Crystal & System & Functional & Remark & Result \\
\hline
aqueous reaction of [Cu(H$_{2}$O)$_{4}$]⁺ with C$_{2}$H$_{3}$N$_{3}$ to form [Cu(C$_{2}$H$_{3}$N$_{3}$)(H$_{2}$O)$_{2}$]⁺ and 2 H$_{2}$O & ligand, in any protonation state: 1,2,3-triazole & PBE0-D3(BJ)/SMD//B3LYP-D4 with 12 explicit outer waters & the same calculation in ωB97M-V/SMD missed its lab check; the method's mean absolute error on like measurements is 2.2 log units & log10 of the association constant at 25 °C 5.2 \\
complexation equilibrium [Zn(H$_{2}$O)$_{6}$]²⁺ + C$_{3}$H$_{6}$NO$_{2}$⁻ ⇌ [Zn(C$_{3}$H$_{6}$NO$_{2}$)(H$_{2}$O)$_{4}$]⁺ + 2 H$_{2}$O in water & ligand, in any protonation state: β-alaninate & r2SCAN-D4/SMD//B3LYP-D4 with no outer waters & the same calculation in ωB97M-V/SMD missed its lab check; the method's mean absolute error on like measurements is 8.8 log units & log10 of the association constant at 25 °C 12.5 \\
[Ag(H$_{2}$O)$_{4}$]⁺(aq) + C$_{2}$H$_{2}$N$_{3}$⁻(aq) ⇌ [Ag(C$_{2}$H$_{2}$N$_{3}$)(H$_{2}$O)](aq) + 3 H$_{2}$O & ligand, in any protonation state: 1,2,4-triazole & ωB97M-V/SMD//B3LYP-D4 with 12 explicit outer waters & this method missed its lab check; the method's mean absolute error on like measurements is 1.8 log units & log10 of the association constant at 25 °C 4.1; Δ$_{r}$G° at 25 °C -23.3 kJ mol⁻¹ \\
[Cr(NH$_{3}$)(H$_{2}$O)$_{5}$]^3+ + NH$_{3}$ <=> [Cr(NH$_{3}$)$_{2}$(H$_{2}$O)$_{4}$]^3+ + H$_{2}$O (aqueous) & - & PBE0-D3(BJ)/SMD//B3LYP-D4 with no outer waters & the same calculation in ωB97M-V/SMD missed its lab check; the method's mean absolute error on like measurements is 8.8 log units & log10 of the association constant at 25 °C 8.0 \\
reaction [Ca(H$_{2}$O)$_{9}$]²⁺ + C$_{2}$H$_{6}$O$_{7}$P$_{2}$²⁻ ⇌ [Ca(C$_{2}$H$_{6}$O$_{7}$P$_{2}$)(H$_{2}$O)$_{5}$] + 4 H$_{2}$O in aqueous solution & ligand, in any protonation state: 1-hydroxyethane-1,1-diphosphonate & r2SCAN-D4/SMD//B3LYP-D4 with no outer waters & the same calculation in ωB97M-V/SMD missed its lab check; the method's mean absolute error on like measurements is 8.8 log units & log10 of the association constant at 25 °C 14.4 \\
the aqueous equilibrium [Cu(C2H7NO)(H2O)2]⁺ + C2H7NO ⇌ [Cu(C2H7NO)2]⁺ + 2 H2O & ligand, in any protonation state: ethanolamine & LC-ωPBE-D3(BJ)/SMD//B3LYP-D4 with no outer waters & the same calculation in ωB97M-V/SMD missed its lab check; the method's mean absolute error on like measurements is 8.8 log units & log10 of the association constant at 25 °C 9.6 \\
ligand substitution [Ru(H$_{2}$O)$_{6}$]²⁺ + C$_{2}$H$_{3}$O$_{2}$⁻ ⇄ [Ru(C$_{2}$H$_{3}$O$_{2}$)(H$_{2}$O)$_{5}$]⁺ + H$_{2}$O in aqueous medium & ligand, in any protonation state: acetate & PBE0-D3(BJ)/SMD//B3LYP-D4 with 12 explicit outer waters & the same calculation in ωB97M-V/SMD missed its lab check; the method's mean absolute error on like measurements is 2.2 log units; a structure keeps a stray imaginary mode & log10 of the association constant at 25 °C 4.2 \\
reaction [Zn(H$_{2}$O)$_{6}$]²⁺ + C$_{3}$H$_{5}$NO$_{2}$S²⁻ ⇌ [Zn(C$_{3}$H$_{5}$NO$_{2}$S)(H$_{2}$O)$_{2}$] + 4 H$_{2}$O in aqueous solution & ligand, in any protonation state: L-cysteinate & PBE0-D3(BJ)/SMD//B3LYP-D4 with no outer waters & the same calculation in ωB97M-V/SMD missed its lab check; the method's mean absolute error on like measurements is 8.8 log units & log10 of the association constant at 25 °C 28.8 \\
complexation equilibrium [Cd(H$_{2}$O)$_{7}$]²⁺ + C$_{5}$H$_{7}$O$_{2}$⁻ ⇌ [Cd(C$_{5}$H$_{7}$O$_{2}$)(H$_{2}$O)$_{5}$]⁺ + 2 H$_{2}$O in water & ligand, in any protonation state: acetylacetonate & PBE0-D3(BJ)/SMD//B3LYP-D4 with no outer waters & the same calculation in ωB97M-V/SMD missed its lab check; the method's mean absolute error on like measurements is 8.8 log units & log10 of the association constant at 25 °C 9.4 \\
aqueous equilibrium [Co(HO2)2(H2O)3] + HO2⁻ ⇌ [Co(HO2)3(H2O)3]⁻ & ligand, in any protonation state: peroxide & PBE0-D3(BJ)/SMD//B3LYP-D4 with no outer waters & the same calculation in ωB97M-V/SMD missed its lab check; the method's mean absolute error on like measurements is 8.8 log units & log10 of the association constant at 25 °C 4.8 \\
coordination of the C$_{6}$H$_{5}$O$_{7}$³⁻ ligand to [Sn(H$_{2}$O)$_{5}$]²⁺ that forms [Sn(C$_{6}$H$_{5}$O$_{7}$)(H$_{2}$O)]⁻ and liberates 4 H$_{2}$O under aqueous conditions & ligand, in any protonation state: citrate & PBE0-D3(BJ)/SMD//B3LYP-D4 with 12 explicit outer waters & the same calculation in ωB97M-V/SMD missed its lab check; the method's mean absolute error on like measurements is 2.2 log units & log10 of the association constant at 25 °C 12.6 \\
reaction [Sn(H$_{2}$O)$_{5}$]²⁺ + C$_{3}$H$_{2}$O$_{4}$²⁻ ⇌ [Sn(C$_{3}$H$_{2}$O$_{4}$)(H$_{2}$O)$_{2}$] + 3 H$_{2}$O in aqueous solution & ligand, in any protonation state: malonate & ωB97M-V/SMD//B3LYP-D4 with 12 explicit outer waters & this method missed its lab check; the method's mean absolute error on like measurements is 1.8 log units & log10 of the association constant at 25 °C 4.7; Δ$_{r}$G° at 25 °C -26.7 kJ mol⁻¹ \\
aqueous equilibrium [Fe(H2O)6]³⁺ + C6H5O7³⁻ ⇌ [Fe(C6H5O7)(H2O)3] + 3 H2O & ligand, in any protonation state: citrate & r2SCAN-D4/SMD//B3LYP-D4 with no outer waters & the same calculation in ωB97M-V/SMD missed its lab check; the method's mean absolute error on like measurements is 8.8 log units & log10 of the association constant at 25 °C 42.7 \\
[La(H$_{2}$O)$_{9}$]³⁺ + C$_{2}$H$_{4}$NO$_{2}$⁻ ⇌ [La(C$_{2}$H$_{4}$NO$_{2}$)(H$_{2}$O)$_{8}$]²⁺ + H$_{2}$O in water & ligand, in any protonation state: glycinate & ωB97M-V/SMD//B3LYP-D4 with no outer waters & this method missed its lab check; the method's mean absolute error on like measurements is 8.1 log units & log10 of the association constant at 25 °C 5.2; Δ$_{r}$G° at 25 °C -29.7 kJ mol⁻¹ \\
aqueous ligand substitution [In(H$_{2}$O)$_{6}$]³⁺ + C$_{6}$H$_{15}$NO$_{3}$ → [In(C$_{6}$H$_{15}$NO$_{3}$)(H$_{2}$O)$_{3}$]³⁺ + 3 H$_{2}$O & ligand, in any protonation state: triethanolamine & ωB97M-V/C-PCM//B3LYP-D4 with no outer waters & the same calculation in ωB97M-V/SMD missed its lab check & log10 of the association constant at 25 °C 17.0 \\
the aqueous equilibrium [Co(NO3)(H2O)5]⁺ + NO3⁻ ⇌ [Co(NO3)2(H2O)3] + 2 H2O & ligand, in any protonation state: nitrate & ωB97M-V/SMD//B3LYP-D4 with 12 explicit outer waters & this method missed its lab check; the method's mean absolute error on like measurements is 1.8 log units & log10 of the association constant at 25 °C 0.7; Δ$_{r}$G° at 25 °C -3.8 kJ mol⁻¹ \\
aqueous-phase reaction [Pb(NH$_{3}$)(H$_{2}$O)$_{5}$]²⁺ + NH$_{3}$ → [Pb(NH$_{3}$)$_{2}$(H$_{2}$O)$_{2}$]²⁺ + 3 H$_{2}$O & - & ωB97M-V/SMD//B3LYP-D4 with no outer waters & this method missed its lab check; the method's mean absolute error on like measurements is 8.1 log units & log10 of the association constant at 25 °C 5.0; Δ$_{r}$G° at 25 °C -28.7 kJ mol⁻¹ \\
the aqueous equilibrium [RuF5(H2O)]²⁻ + F⁻ ⇌ [RuF6]³⁻ + H2O & - & PBE0-D3(BJ)/SMD//B3LYP-D4 with no outer waters & the same calculation in ωB97M-V/SMD missed its lab check; the method's mean absolute error on like measurements is 8.8 log units & log10 of the association constant at 25 °C 4.3 \\
aqueous-phase reaction [Cu(H$_{2}$O)$_{6}$]²⁺ + C$_{4}$H$_{13}$N$_{3}$ → [Cu(C$_{4}$H$_{13}$N$_{3}$)(H$_{2}$O)$_{2}$]²⁺ + 4 H$_{2}$O & ligand, in any protonation state: diethylenetriamine & ωB97M-V/SMD//B3LYP-D4 with no outer waters & this method missed its lab check; the method's mean absolute error on like measurements is 8.1 log units & log10 of the association constant at 25 °C 28.8; Δ$_{r}$G° at 25 °C -164.7 kJ mol⁻¹ \\